With DFT (PBEsol), we obtain for the (110) surface of monoclinic Nb6C5 (space group C2/m) (9.0 Å film) a DOS within ~0.2 eV of E<sub>F</sub> of 0.504 states/eV per atom.